non-crystalline HfO$_2$ carrying 6.7 OH per nm² of surface, surface O atom (bonded to H and 2 Hf, and to Ta of the adsorbate; 2.4 Å below the adsorbate-free surface's top heavy atom) beside intact adsorbed TaF5, adsorbed at an areal density of 0.84/nm² | PBEsol ΔSCF on r²SCAN+rVV10 geometries (remark: its lab check passed, but had no case like this; one small patch, and a learned potential made the glass) | E$_B$(O 1s) (adsorbate-free surface E$_{vac}$ = 0, calibrated to one experimental line) 536.91 eV | E$_B$(O 1s) − E$_B$(substrate O 1s) 2.40 eV